First-principles data

## La₂MgPt₃Sn₄ [P4̄m2]
r2SCAN results
DOS(E_F): 0.36 per eV per atom

## Ba4SrIn6 [P-6m2]
r2SCAN results
incompressibility: 29 GPa

## Al₂GaPt₈ [Immm]
r2SCAN results
DOS(E_F): 0.42 per eV per atom

## O₂SrZn [I4̄2d]
r2SCAN results
size of the Zn NMR quadrupolar coupling C_Q: 19.6 MHz
Zn NQR frequency ν_NQR (highest line): 5.88 MHz
electric field gradient V_zz at O: 3.52 ×10²¹ V/m²
O quadrupolar asymmetry parameter η_Q: 0.44
size of the O NMR quadrupolar coupling C_Q: 2.18 MHz
O NQR frequency ν_NQR (highest line): 0.631 MHz

## AgAu₄Ta [P4/mmm]
r2SCAN results
lightness (L*): 83
colour parameter a*: 5
CIE b*: 15
C* (CIELAB color): 16

## S₅Sb₃Tl [P2₁/c], 121Sb nuclear gamma resonance (NGR) spectrum
r²SCAN+rVV10 results
site-averaged isomer shift δ_IS (rel. to InSb): -5.03 mm/s

## O₃PdSe [Pnma]
r2SCAN results
conduction-band effective mass along a: 0.55 m_0
m_e* along c: 3.0 m_0
electron effective mass along b: 3.2 m_0

## RuO2 [Pbcn]
r2SCAN results
nearest-neighbour Ru–O distance: 1.96 angstrom

## La₆Sb₂Se₃Te [C2/m]
r²SCAN+rVV10 results
ω_p: 3.02 eV
root mean square (RMS) electron velocity on the Fermi surface: 4.92 ×10⁵ m/s
resistivity–mean free path product (ρλ): 27.8 ×10⁻¹⁶ Ω m²
minimum plasma energy ħω_p: 2.88 eV
Drude plasma energy (maximum over directions): 3.10 eV
resistivity × MFP along the best axis: 26.5 ×10⁻¹⁶ Ω m²

## Fe₂O₄Yb [C2/m]
r²SCAN+U results
real part of the dielectric constant at a wavelength of 633 nm: 4.1
ε″(633 nm): 1.2

## Ag₂Au₉Ca [R3̄m]
r2SCAN results
unscreened Drude plasma frequency ħω_p: 5.74 eV
smallest principal Drude plasma energy ħω_p: 5.23 eV
Q_LSP (−ε′/ε″) at 633 nm: 0.90
fraction of incident sunlight absorbed by an opaque specimen: 33 %
T_lum (film thickness 10 nm): 37 %
spectral width of the indefinite-permittivity range: 0.00 eV

## K3Bi [P63cm]
r²SCAN+rVV10 shifted to the HSE06 gap results
ordinary refractive index at 589 nm: 3.09
index of refraction for c-polarized light (589 nm): 2.87

## NbO₉P₃ [Cc]
r2SCAN results
Nb 4d electron count per atom (filled states): 3.1
occupied Nb 4d band center relative to the valence band maximum: -3.29 eV
P 3p electron count per atom (filled states): 0.8
occupied P 3p band center relative to the valence band maximum: -8.49 eV
O 2p electron count per atom (filled states): 4.6
occupied O 2p band center relative to the valence band maximum: -6.77 eV

## GeNi₂O₆Pb [R3]
r²SCAN+U results
Pb 6s electron count per atom (filled states): 1.0
occupied Pb 6s band center relative to the valence band maximum: -7.53 eV
Pb 6p electron count per atom (filled states): 0.9
occupied Pb 6p band center relative to the valence band maximum: -4.45 eV
Ni 3d electron count per atom (filled states): 8.2
occupied Ni 3d band center relative to the valence band maximum: -2.47 eV

## IrNbPd [Cmcm]
r2SCAN results
Nb 4d PDOS at E_F (states/eV/Nb atom): 0.48
Ir 5d PDOS at E_F (states/eV/Ir atom): 0.34
Pd 4d PDOS at E_F (states/eV/Pd atom): 0.13

## Cl₅Nd₃S₂ [P2₁/c]
r²SCAN+rVV10 shifted to the HSE06 gap results
refractive index along the b axis at 589 nm: 2.14
index of refraction for 589 nm light polarized perpendicular to the bc-plane: 2.18
index of refraction for c-polarized light (589 nm): 2.22

## OPPuSi [Pmc2₁]
HSE06 results
computed E_g: 0.00 eV

## AlInO₆Te [P3̄1c]
r2SCAN results
size of the O NMR quadrupolar coupling C_Q: 6.55 MHz
O NQR frequency ν_NQR (highest line): 1.75 MHz

## Co4AlGe [Pmc21]
r2SCAN results
magnetic moment per atom: 0.78 μB per atom

## α-CuMoO4 [P-1]
r2SCAN results
Bader volume averaged over Cu sites: 9.8 Å^3
Bader volume averaged over Mo sites: 11.0 Å^3
Bader volume averaged over O sites: 15.9 Å^3

## Ag₂Mg₄Ni [R3̄m]
r2SCAN results
electric field gradient V_zz at Ag: -0.96 ×10²¹ V/m²
Ag quadrupolar asymmetry parameter η_Q: 0.00

## Al₈Co₄Y [I4/mmm]
r2SCAN results
interband ε_2 averaged over 800–2500 nm: 44

## Nb₂V₅W₂ [P1̄]
r2SCAN results
Nb 4d electron count per atom (filled states): 4.4
mean energy of the filled niobium 4d states measured from the Fermi level: -1.91 eV
V 3d electron count per atom (filled states): 3.9
mean energy of the filled vanadium 3d states measured from the Fermi level: -1.39 eV
W 5d electron count per atom (filled states): 5.0
mean energy of the filled tungsten 5d states measured from the Fermi level: -2.38 eV

## HfNb₃Ru₄ [Pmmm]
r2SCAN results
Hf 5d electron count per atom (filled states): 2.9
mean energy of the filled hafnium 5d states measured from the Fermi level: -3.49 eV
Nb 4d electron count per atom (filled states): 4.0
mean energy of the filled niobium 4d states measured from the Fermi level: -3.36 eV
Ru 4d electron count per atom (filled states): 7.3
mean energy of the filled ruthenium 4d states measured from the Fermi level: -3.38 eV

## Ga₄NiRhY₂ [Amm2]
r2SCAN results
spectral width of the indefinite-permittivity range: 0.00 eV
interband ε_2 averaged over 800–2500 nm: 29

## Au₂P₂S₆ [C2/m]
r²SCAN+rVV10 results
density of states at the Fermi level with spin-orbit coupling: 0.13 per eV per atom

## La₃Pt [Pnma]
r2SCAN results
formation energy per atom: -0.69 eV/atom

## Ir₂LaScZr [I4̄m2]
r2SCAN results
size of the Sc NMR quadrupolar coupling C_Q: 12.5 MHz
Sc NQR frequency ν_NQR (highest line): 2.68 MHz
electric field gradient V_zz at Zr: 5.40 ×10²¹ V/m²
Zr quadrupolar asymmetry parameter η_Q: 0.00
size of the Zr NMR quadrupolar coupling C_Q: 23.0 MHz
Zr NQR frequency ν_NQR (highest line): 6.89 MHz

## Ga₄Mg₂Sr₃ [C2/m]
r2SCAN results
formation energy per atom: -0.40 eV/atom

## N₃Ti₅V [Cmmm]
r2SCAN results
avg. Bader charge (Ti): 1.09 e
avg. Bader charge (V): 0.58 e
avg. Bader charge (N): -2.00 e

## Ni3Pt [C2/m]
r2SCAN results
ρλ product along the least favorable axis: 9.98 ×10⁻¹⁶ Ω m²
spin polarization of the current: 20 %

## Ga2Te2ICl [Cm]
r²SCAN+rVV10 results
valence-band separation E_v1 − E_v2: 0.04 eV